{"formula": "Fe7Pt6", "sg": "R-3m", "xc": "PET-OMat-S (machine-learned potential)", "bulk elastic modulus [GPa]": 212}
{"formula": "CGaV2", "sg": "R-3m", "xc": "PET-MAD-S 1.6 (machine-learned potential)", "bulk elastic modulus [GPa]": 149}
{"formula": "AsH2Li4PSr2", "sg": "Amm2", "xc": "DFT-PBEsol", "bulk elastic modulus [GPa]": 41}
{"formula": "AsGaSn2", "sg": "I-42d", "xc": "DFT-r2SCAN", "bulk elastic modulus [GPa]": 51}
{"formula": "Al2S2Se", "sg": "C2/m", "xc": "r2SCAN+D3(BJ)", "bulk elastic modulus [GPa]": 36}
{"formula": "Al2Co3Hf3InIr3", "sg": "Imm2", "xc": "DFT-PBEsol", "bulk elastic modulus [GPa]": 201}
{"formula": "Sc3Zr", "sg": "Pmmn", "xc": "DFT-PBEsol", "bulk elastic modulus [GPa]": 67}
{"formula": "Co2Fe6Mn3Ni4", "sg": "P-1", "xc": "PET-OMat-S (machine-learned potential)", "bulk elastic modulus [GPa]": 90}
{"formula": "HfMo9Ti2", "sg": "Immm", "xc": "DFT-r2SCAN", "bulk elastic modulus [GPa]": 222}
{"formula": "NiZn5", "sg": "Amm2", "xc": "DFT-r2SCAN", "bulk elastic modulus [GPa]": 119}
{"formula": "BaCuS2", "sg": "P4/mmm", "xc": "DFT-PBEsol", "bulk elastic modulus [GPa]": 60}
{"formula": "LaO8Pt2Sc", "sg": "P-1", "xc": "SevenNet-l3i5 (machine-learned potential)", "remark": "doubtful: it relaxed to a cell whose proportions differ from the given one's by over 8%", "bulk elastic modulus [GPa]": 77}
{"formula": "LaMg5Sr4", "sg": "P4/mmm", "xc": "DFT-PBEsol", "bulk elastic modulus [GPa]": 24}
{"formula": "ordered KO3I0.5Cl0.5", "sg": "Pm", "xc": "MACE-MPA-0 (machine-learned potential)", "bulk elastic modulus [GPa]": 16}
{"formula": "MoS4Ta", "sg": "Pmma", "xc": "HSE06+D3(BJ)", "bulk elastic modulus [GPa]": 70}
{"formula": "C3N5Nb5V3", "sg": "P3m1", "xc": "DFT-HSE06", "bulk elastic modulus [GPa]": 328}